Calculations on an F atom (bonded to 3 Ta of the surface; one of 2 alike) of reacted NF3 (split into N (on Ta) and 3 × F (on Ta)) on bare Ta(110) (coverage 0.81 per nm²) with r2SCAN+rVV10 (remark: other products may be lower) yield a min. F-Ta bond length (to surface) of 2.17 angstrom, a longest adsorbate–surface F–Ta bond of 2.22 angstrom and a perpendicular height above the outermost heavy atom of the adsorbate-free substrate of 1.4 angstrom.